DFT results

formula, case, theory, remark, "E_c (intrinsic, max. path slope, forward) [MV/cm]", "intrinsic coercive field from max. dE/dP along the path, backward switching [MV/cm]"
La-doped polar orthorhombic HfO2 (Pca2₁) with La on 6.25% of cation sites and charge-compensating vacancies on 1.56% of O sites, "stress-free, one quasi-random Hf30La2O63 cell, uniform polarization reversal with the polar and spacer layers swapping roles", r²SCAN+rVV10, this method missed its lab check; another path to the same state is lower; real films switch at far lower fields, 15.1, 10.8
polar orthorhombic (Pca21) ZrO2 with Sc on 6.25% of the cation sites and compensating vacancies on 1.56% of the O sites, "(111) film at +1% biaxial strain, one quasi-random Zr30Sc2O63 cell, uniform polarization reversal with oxygen crossing the cation planes, through Pbcm", DFT (LDA), the same calculation in r2SCAN+rVV10 missed its lab check; real films switch at far lower fields, 16.7, 16.3
Ba-doped polar orthorhombic ZrO2 (Pca2₁) with Ba on 3.12% of cation sites and charge-compensating vacancies on 1.56% of O sites, "(001) film at -1% biaxial strain, one quasi-random Zr31BaO63 cell, uniform polarization reversal with the polar and spacer layers swapping roles", DFT (r2SCAN), the same calculation in r2SCAN+rVV10 missed its lab check; real films switch at far lower fields, 9.9, 7.6
polar orthorhombic (Pca21) Hf0.25Zr0.75O2 with uncompensated vacancies on 4.69% of the O sites, "stress-free, one quasi-random Zr24Hf8O61 cell, uniform polarization reversal with oxygen crossing the cation planes, through Pbcm", r²SCAN+rVV10, this method missed its lab check; real films switch at far lower fields, 12.4, 12.1
"Hf0.5Zr0.5O2 (polar orthorhombic, No. 29) doped with La and Ta on 12.5% and 12.5% of the cation sites respectively", "stress-free, one quasi-random Hf12Zr12La4Ta4O64 cell, uniform polarization reversal through the tetragonal structure", r²SCAN+rVV10, this method missed its lab check; the polar phase is strongly distorted; real films switch at far lower fields, 6.7, 9.6
Y-doped polar orthorhombic Hf0.5Zr0.5O2 (Pca2₁) with Y on 6.25% of cation sites and charge-compensating vacancies on 1.56% of O sites, "(111) film at +2% biaxial strain, one quasi-random Hf15Zr15Y2O63 cell, uniform polarization reversal through the tetragonal structure", DFT-PBEsol, the same calculation in r2SCAN+rVV10 missed its lab check; real films switch at far lower fields, 7.0, 6.6
Bi-doped polar orthorhombic ZrO2 (Pca2₁) with Bi on 6.25% of cation sites and charge-compensating vacancies on 1.56% of O sites, "stress-free, one quasi-random Zr30Bi2O63 cell, uniform polarization reversal with the polar and spacer layers swapping roles", DFT-PBEsol, the same calculation in r2SCAN+rVV10 missed its lab check; real films switch at far lower fields, 9.6, 4.2
"Hf,C-codoped wurtzite Al0.75Sc0.25N with 8.33% of the cation sites occupied by Hf and 8.33% of the anion sites by C", "stress-free, one quasi-random Al32Sc12Hf4C4N44 cell, uniform polarization reversal through the layered hexagonal structure", DFT-PBEsol, the same calculation in r2SCAN+rVV10 missed its lab check; real films switch at far lower fields, 10.1, 7.9